DFT results

Crystal & Case & Functional & Isotropic on-site force constant of Co [eV/Å²] \\
\hline
cubic diamond (C) & $\mathrm{Co_{C}}$ center, q = -2, 3 unpaired spins & DFT (r2SCAN) & 39.5 \\